Simulation summary

compound, case, method, remark, result
wurtzite-type AlN with zinc substituted on 16.7% and silicon on 16.7% of the cation sites, "single-domain (0001) epitaxial film, -2% biaxial strain, alloy modeled by one Al32Zn8Si8N48 SQS", PBEsol, not checked against measurements, elastic constant C11 394 GPa; elastic constant C12 161 GPa; elastic constant C13 111 GPa; elastic constant C33 414 GPa; elastic constant C44 94 GPa
amorphous In-Ga-Zn oxide (In:Ga:Zn = 1:2:1), "Ga atom (bonded to 4 O at 1.83 to 1.88 Å) (the lower in coupling of 2 such), defect-free, quenched sample 4", HSE06 on r2SCAN geometries, such values missed their lab check; a learned potential made the glass, quadrupole coupling C_Q of ⁷¹Ga 11.8 MHz